Simulation summary

[LAK on r2SCAN geometries] a-InGaZnO4 (cooling rate 270 K/ps), O atom (bonded to 2 In and 2 Zn at 2.04 to 2.37 Å), quenched, defect-free, sample ID 4 (remark: such values missed their lab check; a learned potential made the glass): oxygen-17 quadrupolar coupling C_Q = 2.02 MHz
[r2SCAN with semicore states] amorphous In-Ga-Zn-O (In:Ga:Zn = 4:1:1), O atom (bonded to 3 In at 2.05 to 2.11 Å), quenched, defect-free, sample ID 3 (remark: such values missed their lab check; a learned potential made the glass): oxygen-17 quadrupolar coupling C_Q = 4.67 MHz
[HSE06 on r2SCAN geometries] amorphous In-Ga-Zn oxide (In:Ga:Zn = 1:1:2), O atom (bonded to 1 In, 1 Ga and 1 Zn; 3.59 Å from the defect) at an O vacancy (charge 0; the missing O was bonded to 1 In and 2 Zn; nearest metals In at 1.8 Å, Zn at 1.8 Å, Zn at 2.2 Å, Zn at 2.8 Å and In at 3.4 Å) (remark: such values missed their lab check; a learned potential made the glass): oxygen-17 quadrupolar coupling C_Q = 4.66 MHz
[HSE06 on r2SCAN geometries] amorphous In-Ga-Zn oxide (In:Ga:Zn = 3:1:2), O atom (bonded to 3 In and 1 Zn at 2.00 to 2.33 Å), defect-free, quenched sample 1 (remark: such values missed their lab check; a learned potential made the glass; the sign means little, as η is near 1): oxygen-17 quadrupolar coupling C_Q = -2.84 MHz
[HSE06 on r2SCAN geometries] amorphous In-Ga-Zn-O (In:Ga:Zn = 4:2:3), O atom (bonded to 2 In and 1 Zn at 1.93 to 2.12 Å), quenched, defect-free, sample ID 4 (remark: such values missed their lab check; a learned potential made the glass; the sign means little, as η is near 1): oxygen-17 quadrupolar coupling C_Q = 3.50 MHz
[LAK on r2SCAN geometries] amorphous In-Ga-Zn oxide (In:Ga:Zn = 2:1:3), O atom (bonded to 2 In, 1 Ga and 1 Zn; to 3 In and 1 Ga without the defect; 2.75 Å from the defect) at interstitial H (charge -1; as a hydroxyl; nearest metals Zn at 2.4 Å, Ga at 2.5 Å, In at 2.7 Å, In at 2.7 Å and In at 2.7 Å) (remark: such values missed their lab check; a learned potential made the glass; metals trap two of the electrons, and in HSE06 such forms are almost never as stable as charge +1; includes a lasting rearrangement of the glass): oxygen-17 quadrupolar coupling C_Q = 3.84 MHz
[r2SCAN] amorphous In-Ga-Zn-O (In:Ga:Zn = 5:1:6), O atom (bonded to 1 In and 3 Zn; 3.25 Å from the defect) at an O vacancy (charge 0; the missing O was bonded to 2 In and 2 Zn; nearest metals In at 1.4 Å, Zn at 2.2 Å, Zn at 2.6 Å, Zn at 2.6 Å and In at 2.7 Å) (remark: such values missed their lab check; a learned potential made the glass): oxygen-17 quadrupolar coupling C_Q = 3.07 MHz, EFG asymmetry parameter η = 0.34
[r2SCAN] amorphous In-Ga-Zn-O (In:Ga:Zn = 1:3:6), O atom (bonded to 2 In and 2 Zn; 2.84 Å from the defect) at an O vacancy holding one H (charge +1; as H on metal; the missing O was bonded to 1 In and 2 Zn; nearest metals Zn at 1.9 Å, In at 2.1 Å, Zn at 2.4 Å, Zn at 3.0 Å and Zn at 3.0 Å) (remark: such values missed their lab check; a learned potential made the glass): oxygen-17 quadrupolar coupling C_Q = -3.05 MHz, EFG asymmetry parameter η = 0.64
[r2SCAN with semicore states] amorphous In-Ga-Zn-O (In:Ga:Zn = 3:1:1), O atom (bonded to 1 In, 1 Ga and 1 Zn at 1.84 to 2.21 Å), quenched, defect-free, sample ID 3 (remark: such values missed their lab check; a learned potential made the glass): oxygen-17 quadrupolar coupling C_Q = 4.43 MHz
[HSE06 on r2SCAN geometries] a-InGaO (In:Ga = 1:1), O atom (bonded to 2 In and 1 Ga at 1.82 to 2.16 Å), quenched, defect-free, sample ID 4 (remark: such values missed their lab check; a learned potential made the glass): oxygen-17 quadrupolar coupling C_Q = 5.75 MHz
[r2SCAN with semicore states] amorphous In-Ga-Zn-O (In:Ga:Zn = 1:3:2), O atom (bonded to 1 Ga and 3 Zn at 1.87 to 2.08 Å), quenched, defect-free, sample ID 3 (remark: such values missed their lab check; a learned potential made the glass): oxygen-17 quadrupolar coupling C_Q = 2.69 MHz
[HSE06 on r2SCAN geometries] amorphous In-Ga-Zn-O (In:Ga:Zn = 1:2:1), O atom (bonded to 1 In, 1 Ga and 2 Zn at 1.98 to 2.42 Å), quenched, defect-free, sample ID 3 (remark: such values missed their lab check; a learned potential made the glass): oxygen-17 quadrupolar coupling C_Q = -2.78 MHz